Simulation summary

Task: estimate the PBEsol result for a neutral potassium vacancy defect (6-fold site) in trigonal K₃NaP₂O₆F₂ (space group #164) (28-atom cell, μi = μi(pure element)).
Answer: formation energy 5.05 eV

Q: What does HSE06 give for the (010) surface of La2AlSi (space group P21/m) (12.2 Å film)?
A: The calculated band-gap energy is 0.00 eV.

Task: estimate the r²SCAN result for Ga substituting for Zn (site 2 of 2) in MgRh5Zn4 (space group P4/mmm) (1 in 16).
Answer: substitutional energy -1.05 eV

Task: estimate the r²SCAN result for a (001)-oriented surface of monoclinic In₃Se₂S₂ (space group #12) (13.3 Å slab).
Answer: WF 4.63 eV

Task: estimate the HISS result for a neutral Ga-on-Hf antisite (site 2 of 2) in Hf4CuGaC2 (space group P-6m2) (32-atom cell).
Answer: N(E) within ~0.4 eV of EF 0.342 states/eV per atom

Task: estimate the r2SCAN+D3(BJ)-ATM+SOC result for hexagonal Ba₃AlN₃ (space group #176).
Answer: calculated band-gap energy 0.57 eV

Q: What does r²SCAN give for monoclinic MgCd₃Zn₂Te₂Se₄ (space group #8)?
A: The average volume per atom is 28.3 Å^3/atom.

Task: estimate the r²SCAN result for cobalt substituting for gold in monoclinic TiAu₄ (space group #12) (1-in-24 replacement).
Answer: cell parameter a 9.179 Å, length of lattice vector b 3.938 Å, unit-cell edge length c 6.523 Å, average bond length at the dopant site (12 nearest neighbors) 2.815 Å and change in cell volume per atom -1.344 %

Task: estimate the HSE06 result for SmPtSi (space group I41md).
Answer: N(E) within ~0.2 eV of EF 0.683 states/eV per atom, spin polarisation near the Fermi level 33.21 % and maximum local spin moment 5.227 Bohr magnetons

Task: estimate the LDA result for a (001)-oriented surface of monoclinic SrOsO₃ (space group #12) (16.4 Å slab).
Answer: electron affinity 3.97 eV

Task: estimate the optB88-vdW result for the (11-20) surface of CsLiTlBi (space group R3m) (7.3 Å film).
Answer: electron affinity 2.82 eV

Task: estimate the r2SCAN+rVV10 result for a neutral oxygen vacancy defect (site 7 of 8) in monoclinic Cd₃Ga₂GeO₈ (space group #8) (28-atom cell, μi = μi(pure element)).
Answer: formation energy 4.93 eV

Task: estimate the HSE06 result for a (100)-oriented surface of orthorhombic MgZn₂Se₂Te (space group #44) (8.3 Å slab).
Answer: calculated Eg (direct) 3.070 eV

Task: estimate the PBEsol result for a (110)-oriented surface of tetragonal TaAu₅ (space group #123) (4.1 Å slab).
Answer: WF 4.98 eV

Task: estimate the r²SCAN result for tetragonal CrMn₂Al (space group #123) (remark: doubtful).
Answer: cell parameter a 3.107 Å and unit-cell edge length c 5.948 Å

Task: estimate the r²SCAN result for a neutral yttrium vacancy defect in cubic YAu₅ (space group #216) (calculated in a cell of 24 atoms).
Answer: N(E) within ~0.4 eV of EF 0.402 states/eV per atom

Task: estimate the PBEsol result for a (010)-oriented surface of orthorhombic Hf₃P (space group #63) (5.1 Å slab).
Answer: surface energy 2.05 J m⁻²

Q: What does PBEsol give for Pd3Ni3GeSi2 (space group P31m)?
A: The N(E) within ~0.4 eV of EF is 0.283 states/eV per atom.

Q: What does r2SCAN+rVV10 give for a (110)-oriented surface of orthorhombic Cs₂Ni₃S₄ (space group #69) (7.6 Å slab)?
A: The calculated band-gap energy is 0.00 eV.

Q: What does HSE06 give for α-BaCu₂S₂?
A: The calculated maximum gap around the Fermi energy is 2.076 eV and the calculated energy gap between occupied and unoccupied states is 2.076 eV.
Experiment gives it a band gap of 2.3 eV (α).

Task: estimate the r²SCAN result for Cu4Zn2SnGeSe8 (space group Amm2).
Answer: ΔH_mix relative to Cu₂ZnSnSe₄ (I4̄2m) and Cu₂ZnGeSe₄ (I4̄2m) 3.545 meV atom⁻¹

Q: What does HSE06 give for a (110)-oriented surface of cubic ScHfRhCo (space group #216) (4.5 Å slab)?
A: The net magnetization is 0.16 μ_B/atom.

Task: estimate the r²SCAN result for a neutral oxygen vacancy defect (site 3 of 3) in a sheet of MnTeMoO₆ (calculated in a cell of 36 atoms) (remark: doubtful).
Answer: ionization potential (IP) 5.94 eV

Task: estimate the PBEsol result for tetragonal Ca₂Cu₃AlGe₄ (space group #115).
Answer: compression modulus 85 GPa

Q: What does BLYP give for a (101)-oriented surface of tetragonal Sc₈InS₄ (space group #87) (10.3 Å slab)?
A: The WF is 2.31 eV.

Task: estimate the r2SCAN+D3(BJ)-ATM+SOC result for a neutral gallium vacancy defect (next to 1 Ga, 1 Ir and 7 Sc) in monoclinic Sc₃IrGa₃ (space group #12) (calculated in a cell of 42 atoms).
Answer: N(E) within ~0.4 eV of EF 0.625 states/eV per atom

Task: estimate the HSE06 result for a neutral zinc antisite on the tellurium site in orthorhombic Zn₄Se₃Te (space group #38) (calculated in a cell of 32 atoms).
Answer: calculated maximum gap around the Fermi energy 0.793 eV, calculated energy gap between occupied and unoccupied states 0.000 eV, total spin magnetic moment of the cell 2 Bohr magnetons and maximum local spin moment 0.222 Bohr magnetons

Q: What does HSE06 give for a (112̄0)-oriented surface of rhombohedral KScSe₂ (space group #166) (3.9 Å slab)?
A: The mean NN distance is 2.765 Å, the slab thickness d between the centres of the outermost atoms is 2.479 Å and the shortest interatomic distance d_min is 2.569 Å.

Q: What does N12-SX give for a (010)-oriented surface of orthorhombic LiCNS (space group #62) (3.6 Å slab)?
A: The ionization potential (IP) is 7.20 eV.

Q: What does HISS give for a (112̄0)-oriented surface of hexagonal Zr₂N₂Te (space group #194) (7.3 Å slab) (remark: doubtful: it includes the strain energy of another functional's geometry)?
A: The surface energy is 1.06 J m⁻².

Task: estimate the LDA result for a (101)-oriented surface of tetragonal BaSr₂In₃ (space group #123) (7.7 Å slab).
Answer: WF 3.14 eV

Q: What does HSE06 give for lanthanum substituting for calcium in monoclinic Sr₂CaTaO₆ (space group #14) (1-in-4 replacement)?
A: The N(E) within ~0.4 eV of EF is 0.547 states/eV per atom.